When Rh(111) on Sr-ended SrHfO3(101) (orthorhombic perovskite structure) is calculated with r2SCAN+rVV10 (remark: this method failed a lab check: a work of adhesion's change between two substrates), the work of separation is 1.14 J/m², the work of adhesion (at most twice the metal's surface energy) is 1.14 J/m² and the contact angle is 125 degrees.